Crystal  Symmetry  System  Functional  Remark  Result
YAgZrS4  Imma  Br substituting for S (next to 1 Ag, 2 Y and 1 Zr), 1 in 16  DFT-HSE06  -  calculated widest gap near the Fermi level 1.469 eV; calculated gap between filled and empty levels 0.000 eV
trigonal zirconium tin sulfide (Zr2SnS6)  P-3m1, no. 164  Te on the S site (site 3 of 3), substitution level 1/24  DD-RSH-CAM  -  calculated widest gap near the Fermi level 1.335 eV; calculated gap between filled and empty levels 1.335 eV
monoclinic Ga1 In3 Se3 Te1  Pm, no. 6  -  DFT (LDA)  -  calculated band gap 0.15 eV
YbIn3  Pm-3m  (111) surface, 10.5 Å film  DFT (LDA)  doubtful  density of states within about 0.2 eV of the Fermi level 0.681 states/eV per atom
ZrRuCoGa  F-43m  (110) surface, 4.3 Å film  DFT-PBEsol  -  density of states within about 0.2 eV of the Fermi level 0.937 states/eV per atom
tetragonal ordered Mg0.2Cd0.8S  I-4m2, no. 119  -  PET-OMat-S+D3(BJ) (machine-learned potential)  -  lowest optical phonon at the zone centre (negative if imaginary) 41.16 cm⁻¹
CaScSe2  P4/mmm  Na substituting for Ca, 1 in 8  DFT (LDA)  -  density of states within about 0.4 eV of the Fermi level 0.436 states/eV per atom
Ta2W2Se7Te  Pm  -  DFT-r2SCAN  -  density of states within about 0.4 eV of the Fermi level 0.421 states/eV per atom